According to PBEsol ΔSCF on r2SCAN+rVV10 geometries, a surface Ti atom (bonded to 5 O, and to O of the adsorbate; 0.8 Å below the adsorbate-free surface's top heavy atom) beside adsorbed atomic O on bare anatase TiO2(101) (coverage 0.86 per nm²) (remark: its calibration, in a metal, may not carry over; less sure for a transition metal in a compound) has an EB(Ti 2p3/2) (adsorbate-free surface E_vac = 0, calibrated to one experimental line) of 462.84 eV.